DFT results

Crystal & Symmetry & Theory & Result \\
\hline
monoclinic LiCuSnO$_4$ & C2/m, #12 & hybrid DFT (HSE06) & computed band gap 2.4 eV \\
trigonal Ta$_6$CN$_2$ & P$\bar{3}$1m, #162 & DFT (r2SCAN) & field gradient's asymmetry (N) 0.00; quadrupole coupling size (N) 0.047 MHz; highest NQR line (N) 0.035 MHz \\